Compound & Space group & Case & Functional & Frequency below which heat is carried in 100 nm grains (50%) [cm-1] & Frequency below which heat is carried in 100 nm grains (90%) [cm-1] \\
\hline
ZnGeO$_{3}$ (zinc metagermanate) & C2/c, no. 15 & calculated at 600 K & r²SCAN & 66 & 283 \\